With r2SCAN+rVV10, we obtain for Rh ad-cluster of 4 atoms on Cu(111) (unreacted with the surface) (remark: this method missed its lab check) an energy of the heaped or upright form less the flat-lying form of 1.59 eV.